Calculated properties

Compound, Symmetry, System, observed, Theory, Result
Tl3CuNb2Se12, P21/c, on the r2SCAN+rVV10 structure, -, mTASK, calculated smallest direct gap 1.64 eV
KBaB5O9, P21/c, -, -, DFT (PBE), calculated energy band gap 5.0 eV
diamond cubic Si, -, -, "C33 165.7 GPa (single crystal, literature standard; sample axes, axes 1 and 2 not cube axes), C44 79.51 GPa (diamond, single crystal)", MS2, stiffness matrix element C33 173 GPa; stiffness matrix element C44 85.5 GPa; stiffness matrix element C66 85.5 GPa
pyrochlore Sn2Ta2O7, -, structure from r2SCAN relaxation, -, G0W0 from PBE, calculated energy band gap 2.6 eV